compound & system & functional & remark & result \\
\hline
bare TiN(100) & reaction MoCl5 → MoCl4* + Cl* at a full inhibitor layer of imidazole (bound by imidazole → C3H3N2* + ½ H2; 3.9 per nm²), 1.78 nm² cell & rev-vdW-DF2//r2SCAN+rVV10 & not checked against measurements; from a constrained structure, not a true saddle & transition-state energy (relative to the separated reactants) -1.55 eV; shift of the transition-state energy by the inhibitor (inhibited less uninhibited surface, each at its best site) 3.28 eV \\
bare Ru(0001) slab & tetrakis(dimethylamido)hafnium adsorbed on a full inhibitor layer of pentanenitrile (bound by BuCN → C5H8N* + ½ H2; 2.5 per nm²), less one molecule per cell,, lateral cell area: 1.57 nm² & optB88-vdW//r2SCAN+rVV10 & not checked against measurements & molecular adsorption energy (negative if bound) -1.90 eV \\
amorphous HfO₂ with 6.7 OH/nm² & tetrakis(dimethylamido)hafnium adsorbed on a full inhibitor layer of butanoic acid (bound by nPrCOOH + OH* → C4H7O2* + H2O; 5.0 per nm²), 1.19 nm² supercell, gas pressure 10 Pa & transition-state theory on optB88-vdW//r2SCAN+rVV10 & not checked against measurements; one patch of a glass that a learned potential made; with estimated vibrations & log10 of the equilibrium fractional coverage by the intact molecule, ignoring reactions (250 °C) -6.8 \\
methylated amorphous SiO2 (a model of SiOCH), with 2.8 Si-CH3 and 1.4 OH per nm², carrying the product of O-H* + Mo(cht)(CO)3 → O-Mo(CO)3(cht·H)* & reaction Mo(CO)3(cht·H)* + H2 → Mo(CO)2(cht·H)(H2)* + CO, 1.45 nm² cell, gas at 10 Pa & transition-state theory on rev-vdW-DF2//r2SCAN+rVV10 & not checked against measurements; an unconfirmed saddle; one patch of a glass that a learned potential made; the ligand could probably leave far faster unaided; the precursor's own reaction is doubtful; the slab may have a lower form; with estimated vibrations & log10 of the rate constant of the reaction from the adsorbed state in s⁻¹ (250 °C) 0.3 \\